First-principles data

At the r2SCAN+rVV10 level, ZrTi2S2Se4 in No. 12 shows a lowest zone-centre optic mode frequency (negative when imaginary) of 65.58 cm⁻¹.

According to HSE06, CdPbGeO4 in No. 26 (biaxially strained by -0.8% in the (100) plane) (remark: doubtful) has a calculated direct band gap of 0.345 eV.